* Li-Pd-Ga compound LiPdGa6 (P4/mmm): MACE-MPA-0 (machine-learned potential) (remark: doubtful: it relaxed to a cell whose proportions differ from the given one's by over 8%) volume 19.1 Å³/atom